Computed values

At the harmonic transition-state theory on rev-vdW-DF2 level, cleavage of hydrogen from surface-bound Mo(OH)Cl4, with MoOCl4 and H both staying adsorbed, on tetragonal MoSi2(112) terminated by silicon (remark: this method missed its lab check on barriers) shows a base-10 logarithm of the forward reaction rate constant in s⁻¹ at 200 °C of 1.7, a base-10 logarithm of the forward reaction rate constant in s⁻¹ at 300 °C of 3.7 and a base-10 logarithm of the forward reaction rate constant in s⁻¹ at 400 °C of 5.1.

According to harmonic transition-state theory on rev-vdW-DF2, CH3C(CH2)NH2(ads) → CH3C(CH)NH2(ads) + H(ads) on the Co(0001) surface (remark: this method missed its lab check on barriers) has a base-10 logarithm of the forward reaction rate constant in s⁻¹ at 200 °C of 10.1, a base-10 logarithm of the forward reaction rate constant in s⁻¹ at 300 °C of 10.6, a base-10 logarithm of the forward reaction rate constant in s⁻¹ at 400 °C of 11.0, a log10 of the reverse reaction rate per site in s⁻¹ at unit coverages and 300 °C of 8.1 and a log10 of the reactive uptake coefficient per gas-surface collision at T = 300 °C of 0.0.

At the harmonic transition-state theory on RPBE//rev-vdW-DF2 level, RuOF4(ads) → RuF4(ads) + O(ads) on the Ru(0001) surface (remark: the saddle has no imaginary mode on a rigid slab) shows a base-10 logarithm of the forward reaction rate constant in s⁻¹ at 200 °C of 12.3, a base-10 logarithm of the forward reaction rate constant in s⁻¹ at 300 °C of 12.4, a base-10 logarithm of the forward reaction rate constant in s⁻¹ at 400 °C of 12.5, a log10 of the reverse reaction rate per site in s⁻¹ at unit coverages and 300 °C of 6.5 and a log10 of the reactive uptake coefficient per gas-surface collision at T = 300 °C of 0.0.

According to harmonic transition-state theory on optB88-vdW//rev-vdW-DF2, the reaction cyclo[CH2CH2CH2CHCH2CH2CHCH]* → cod* + H* on Ir(111) (cod: 1,5-cyclooctadiene) (remark: the same calculation in rev-vdW-DF2 missed its lab check on barriers) has a base-10 logarithm of the forward reaction rate constant in s⁻¹ at 200 °C of 4.8, a base-10 logarithm of the forward reaction rate constant in s⁻¹ at 300 °C of 6.4, a base-10 logarithm of the forward reaction rate constant in s⁻¹ at 400 °C of 7.5 and a log10 of the reverse reaction rate per site in s⁻¹ at unit coverages and 300 °C of 5.2.

At the harmonic transition-state theory on rev-vdW-DF2 level, the elementary step CH3CH2CH2* + * → CH3CHCH2* + H* on NbSi2(10-12) with Si termination (remark: this method missed its lab check on barriers) shows a base-10 logarithm of the forward reaction rate constant in s⁻¹ at 200 °C of -0.4, a base-10 logarithm of the forward reaction rate constant in s⁻¹ at 300 °C of 1.9, a base-10 logarithm of the forward reaction rate constant in s⁻¹ at 400 °C of 3.6 and a log10 of the reverse reaction rate per site in s⁻¹ at unit coverages and 300 °C of 3.6.

According to harmonic transition-state theory on rev-vdW-DF2, the surface reaction Mo(NH3)F3(ads) → Mo(NH3)F2(ads) + F(ads) on the Mo/N-terminated (001) plane of β-Mo2N (remark: this method missed its lab check on barriers) has a base-10 logarithm of the forward reaction rate constant in s⁻¹ at 200 °C of 9.2, a base-10 logarithm of the forward reaction rate constant in s⁻¹ at 300 °C of 9.8, a base-10 logarithm of the forward reaction rate constant in s⁻¹ at 400 °C of 10.2 and a log10 of the reverse reaction rate per site in s⁻¹ at unit coverages and 300 °C of 9.1.

According to harmonic transition-state theory on rev-vdW-DF2, the reaction Mo((CH3)3CN)2(N(CH3)2)2* → Mo(CH3C(CH2)(CH3)N)((CH3)3CN)(N(CH3)2)2* + H* on Mo(321) precovered with 5.4 Al per nm² (1.67 nm² of surface per periodic cell) (remark: this method missed its lab check on clean surfaces' barriers; may be too fast, as any rise to the separated fragments isn't counted) has a base-10 logarithm of the forward reaction rate constant in s⁻¹ at 200 °C of 8.6, a base-10 logarithm of the forward reaction rate constant in s⁻¹ at 300 °C of 9.6, a base-10 logarithm of the forward reaction rate constant in s⁻¹ at 400 °C of 10.4 and a log10 of the reactive uptake coefficient per gas-surface collision at T = 300 °C of 0.0.

At the harmonic transition-state theory on r²SCAN+rVV10//rev-vdW-DF2 level, the reaction AlF2I* → AlF2* + I* on Al/Ir-terminated IrAl(110) (remark: the same calculation in rev-vdW-DF2 missed its lab check on barriers; a pose with a barely broken bond is lower; DFT didn't follow the whole path) shows a base-10 logarithm of the forward reaction rate constant in s⁻¹ at 200 °C of 12.4, a base-10 logarithm of the forward reaction rate constant in s⁻¹ at 300 °C of 12.4 and a base-10 logarithm of the forward reaction rate constant in s⁻¹ at 400 °C of 12.4.

According to harmonic transition-state theory on rev-vdW-DF2, the transformation of surface-bound Ta(CH3O)3(NH) into surface-bound Ta(CH3OH)(CH3O)2N on the nitrogen-terminated (10-11) face of epsilon-TaN (remark: this method missed its lab check on barriers) has a base-10 logarithm of the forward reaction rate constant in s⁻¹ at 200 °C of 1.7, a base-10 logarithm of the forward reaction rate constant in s⁻¹ at 300 °C of 3.8, a base-10 logarithm of the forward reaction rate constant in s⁻¹ at 400 °C of 5.3 and a common logarithm of the rate constant of the back reaction in s⁻¹ at 300 °C of 10.0.

At the harmonic transition-state theory on optB88-vdW//rev-vdW-DF2 level, Pt(CH2CHCH2)* dissociation into Pt* and CH2CHCH2* on Si-terminated PtSi(011) (b < a < c setting) (remark: the same calculation in rev-vdW-DF2 missed its lab check on barriers) shows a base-10 logarithm of the forward reaction rate constant in s⁻¹ at 200 °C of 7.2, a base-10 logarithm of the forward reaction rate constant in s⁻¹ at 300 °C of 8.1, a base-10 logarithm of the forward reaction rate constant in s⁻¹ at 400 °C of 8.7 and a log10 of the reverse reaction rate per site in s⁻¹ at unit coverages and 300 °C of 11.8.

At the harmonic transition-state theory on rev-vdW-DF2 level, NH_ads → H_ads + N_ads on RhAl(110), Al/Rh-terminated (remark: this method missed its lab check on barriers) shows a base-10 logarithm of the forward reaction rate constant in s⁻¹ at 200 °C of -3.8, a base-10 logarithm of the forward reaction rate constant in s⁻¹ at 300 °C of -0.8, a base-10 logarithm of the forward reaction rate constant in s⁻¹ at 400 °C of 1.3 and a log10 of the reverse reaction rate per site in s⁻¹ at unit coverages and 300 °C of 3.6.

According to harmonic transition-state theory on rev-vdW-DF2, SiHF(ads) → SiH(ads) + F(ads) on C54-TiSi2(131) (Si/Ti termination, a < b < c) (remark: this method missed its lab check on barriers; the saddle is mainly another motion than the bond's breaking) has a base-10 logarithm of the forward reaction rate constant in s⁻¹ at 200 °C of 10.7, a base-10 logarithm of the forward reaction rate constant in s⁻¹ at 300 °C of 11.1, a base-10 logarithm of the forward reaction rate constant in s⁻¹ at 400 °C of 11.3 and a log10 of the reverse reaction rate per site in s⁻¹ at unit coverages and 300 °C of 4.7.

At the harmonic transition-state theory on r²SCAN+rVV10//rev-vdW-DF2 level, the elementary step CH2CNH* + * → CH2CN* + H* on NiSi2(111) with Si termination (remark: the same calculation in rev-vdW-DF2 missed its lab check on barriers) shows a base-10 logarithm of the forward reaction rate constant in s⁻¹ at 200 °C of -2.7, a base-10 logarithm of the forward reaction rate constant in s⁻¹ at 300 °C of 0.2, a base-10 logarithm of the forward reaction rate constant in s⁻¹ at 400 °C of 2.3, a log10 of the reverse reaction rate per site in s⁻¹ at unit coverages and 300 °C of 1.4 and a log10 of the reactive uptake coefficient per gas-surface collision at T = 300 °C of -0.1.

At the harmonic transition-state theory on r²SCAN+rVV10//rev-vdW-DF2 level, HCHO* → HCO* + H* on Co/Si-terminated CoSi2(110) (remark: the same calculation in rev-vdW-DF2 missed its lab check on barriers) shows a base-10 logarithm of the forward reaction rate constant in s⁻¹ at 200 °C of 5.3, a base-10 logarithm of the forward reaction rate constant in s⁻¹ at 300 °C of 6.7, a base-10 logarithm of the forward reaction rate constant in s⁻¹ at 400 °C of 7.6, a log10 of the reverse reaction rate per site in s⁻¹ at unit coverages and 300 °C of 10.6 and a log10 of the reactive uptake coefficient per gas-surface collision at T = 300 °C of 0.0.

At the harmonic transition-state theory on optB88-vdW//rev-vdW-DF2 level, the reaction Co(tmeda)* → Co* + tmeda* on Co/Si-terminated CoSi(100) (tmeda: tetramethylethylenediamine) (remark: the same calculation in rev-vdW-DF2 missed its lab check on barriers; DFT didn't follow the whole path) shows a base-10 logarithm of the forward reaction rate constant in s⁻¹ at 200 °C of -1.1, a base-10 logarithm of the forward reaction rate constant in s⁻¹ at 300 °C of 1.3, a base-10 logarithm of the forward reaction rate constant in s⁻¹ at 400 °C of 2.9 and a log10 of the reverse reaction rate per site in s⁻¹ at unit coverages and 300 °C of 4.8.

According to harmonic transition-state theory on rev-vdW-DF2, the reaction Al(CH3CH(CH2)CH3)3* → Al(CH3CH(CH2)CH3)2* + CH3CH(CH2)CH3* on Al/Ni-terminated NiAl(110) precovered with 3.0 (Cp) per nm² (1.64 nm² of surface per periodic cell) (remark: this method missed its lab check on clean surfaces' barriers; it may split as it lands; the barrier may be too high, as the path starts above the reactants' lowest state; the saddle has no imaginary mode on a rigid slab; may be too fast, as any rise to the separated fragments isn't counted) has a base-10 logarithm of the forward reaction rate constant in s⁻¹ at 200 °C of -8.7, a base-10 logarithm of the forward reaction rate constant in s⁻¹ at 300 °C of -5.4 and a base-10 logarithm of the forward reaction rate constant in s⁻¹ at 400 °C of -3.0.